1. GaAlAs2:Be (P-4m2, 12.5% of Ga sites, [Be] = 1.4×10²¹ cm⁻³), ordered alloy, periodic array of neutral dopants, at the undoped r2SCAN lattice, no spin-orbit coupling: HSE06 on r²SCAN geometries (remark: not checked against measurements) dopant scattering potential for holes (rms matrix element times cell volume, between states 0.78 Å⁻¹ apart and 0.23 eV from the band edge) 17 eV Å³
2. diamond-cubic Ge (Fd-3m) with 3.12% of its atoms replaced by Be (1.4×10²¹ cm⁻³), periodic array of neutral dopants, at the undoped r2SCAN lattice, no spin-orbit coupling, conduction band edge taken at L: DFT-r2SCAN (remark: not checked against measurements) dopant scattering potential for holes (rms matrix element times cell volume, between states 0.78 Å⁻¹ apart and 0.40 eV from the band edge) 85 eV Å³
3. Cd-substituted AlAs (F-43m, 3.12% Cd occupancy on the Al site, 6.8×10²⁰ cm⁻³), periodic array of neutral dopants, at the undoped r2SCAN lattice, no spin-orbit coupling: DFT-r2SCAN (remark: not checked against measurements) dopant scattering potential for holes (rms matrix element times cell volume, between states 0.55 Å⁻¹ apart and 0.17 eV from the band edge) 98 eV Å³
4. InP (F-43m) at 6.25% Hg occupancy of the In site (1.2×10²¹ Hg atoms per cm³), periodic array of neutral dopants, at the undoped r2SCAN+rVV10 lattice, no spin-orbit coupling: LAK on r²SCAN geometries (remark: not checked against measurements) dopant scattering potential for holes (rms matrix element times cell volume, between states 0.76 Å⁻¹ apart and 0.25 eV from the band edge) 110 eV Å³